First-principles data

wurtzite aluminium nitride (space group P63mc), O–H complex (O_N–H_i), charge +1, spin 1/2, about Cs symmetry, nucleus: Al with 3 N at 1.87 to 1.89 Å, 1 H at 1.96 Å and 1 O at 1.98 Å, 1.96 Å from the atom with the most spin, mean of 2 alike by DFT-HSE06 (remark: this charge is never the stable one; the isotropic part lacks core polarization) => isotropic component of the aluminum-27 hyperfine interaction -27.2 MHz, ²⁷Al dipolar hyperfine coupling b (A_∥ = a_iso + 2b) 2.06 MHz
corundum (aluminium oxide), oxygen divacancy (V_O–V_O), charge -1, spin 1/2, about Ci symmetry, nucleus: Al with 3 O at 1.88 to 2.06 Å, with the most spin, mean of 2 alike by DD-PBE0 on HSE06 geometries (remark: the isotropic part lacks core polarization) => isotropic component of the aluminum-27 hyperfine interaction 243 MHz, ²⁷Al dipolar hyperfine coupling b (A_∥ = a_iso + 2b) 25.7 MHz
monoclinic InGaZnO4 (indium gallium zinc oxide) (space group P2/m), Al–F complex (Al_Ga–F_i), Ga and Zn ordered in rows, charge +2, spin 3/2, about C1 symmetry, nucleus: Al with 5 O at 1.82 to 1.96 Å and 1 F at 1.84 Å, part of the defect, 1.96 Å from the atom with the most spin by r²SCAN on HSE06 geometries (remark: the isotropic part lacks core polarization) => isotropic component of the aluminum-27 hyperfine interaction -9.45 MHz, ²⁷Al dipolar hyperfine coupling b (A_∥ = a_iso + 2b) 0.49 MHz
bixbyite indium sesquioxide (space group Ia-3), Al atom occupying an In lattice site (Al_In), charge +1, spin 1/2, on the In site with 6 O at a mean 2.19 Å, about C2 symmetry, nucleus: Al with 6 O at 1.93 to 2.00 Å, part of the defect, 1.93 Å from the atom with the most spin by r²SCAN on HSE06 geometries (remark: the isotropic part lacks core polarization) => isotropic component of the aluminum-27 hyperfine interaction -26.3 MHz, ²⁷Al dipolar hyperfine coupling b (A_∥ = a_iso + 2b) -0.55 MHz
wurtzite gallium mononitride, Al–vacancy complex (Al_Ga–V_Ga), charge -1, spin 1, about C1 symmetry, nucleus: Al with 4 N at 1.80 to 1.92 Å, part of the defect, 3.87 Å from the atom with the most spin by r²SCAN on HSE06 geometries (remark: the isotropic part lacks core polarization) => isotropic component of the aluminum-27 hyperfine interaction -2.62 MHz, ²⁷Al dipolar hyperfine coupling b (A_∥ = a_iso + 2b) 0.19 MHz
diamond cubic Si (space group Fd-3m), Al on Si's site next to N on Si's site, charge -1, spin 1/2, about Cs symmetry, nucleus: Al with 1 N at 1.95 Å and 3 Si at 2.45 to 2.50 Å, part of the defect, 3.67 Å from the atom with the most spin by r²SCAN on HSE06 geometries (remark: the isotropic part lacks core polarization) => isotropic component of the aluminum-27 hyperfine interaction -4.50 MHz, ²⁷Al dipolar hyperfine coupling b (A_∥ = a_iso + 2b) 0.71 MHz